Simulation summary

* Li2Ga2S3Se (C2): r²SCAN+D3(BJ)-ATM ε∞ (isotropic average) 4.790, mean long-wavelength refractive index 2.189